r²SCAN run on Mg substituting for Al at the Σ5 (310)[001] symmetric tilt grain boundary in CsCl-type NiAl, substituting on the most open Al site, one solute atom per 0.78 nm² (remark: not checked against measurements) finished: segregation energy from a substitutional site in bulk NiAl (negative if bound) = -0.38 eV